DFT results

A sodium atom occupying an aluminum lattice site (NaAl) in aluminum nitride (AlN) (charge +2, spin 1, about C3v symmetry, nucleus: N with 3 Al at 1.89 to 1.92 Å and 1 Na at 2.21 Å, with the most spin, mean of 3 alike) was studied in HSE06 hybrid DFT (remark: the ground state is unsure; may be spin-contaminated), where its principal ¹⁴N hyperfine value (smallest in size) equals -8.22 MHz, its principal ¹⁴N hyperfine value (middle in size) equals -8.42 MHz, its principal ¹⁴N hyperfine value (largest in size) equals 46.0 MHz and its core-polarization part of the isotropic ¹⁴N hyperfine coupling equals -17.9 MHz.
Within HSE06 hybrid DFT, Fe on Ga's site next to interstitial N in wurtzite GaN in P63mc (charge 0, spin 2, about Cs symmetry, nucleus: N with 1 N at 1.31 Å, 1 Fe at 1.77 Å and 1 Ga at 1.86 Å, part of the defect, 1.77 Å from the atom with the most spin) is found to have a principal ¹⁴N hyperfine value (smallest in size) of 0.94 MHz, a principal ¹⁴N hyperfine value (middle in size) of -3.99 MHz, a principal ¹⁴N hyperfine value (largest in size) of 12.8 MHz and a core-polarization part of the isotropic ¹⁴N hyperfine coupling of -1.91 MHz.